{"compound": "orthorhombic trinickel boride", "space_group": "Pnma, orthorhombic", "method": "optB88-vdW//rev-vdW-DF2", "remark": "not checked against measurements", "Gf at 200 °C (harmonic phonon calculation) [eV atom⁻¹]": -0.250, "Gf at 300 °C (harmonic phonon calculation) [eV atom⁻¹]": -0.252, "Gf at 400 °C (harmonic phonon calculation) [eV atom⁻¹]": -0.254}
{"compound": "ferroelectric lithium tantalate", "space_group": "R3c, rhombohedral", "system": "point defect Zr_Li", "method": "DD-RSH-CAM", "remark": "a further charge may be stable", "q_max (stable charge states) [e]": 3, "lowest stable charge state q [e]": 0.00}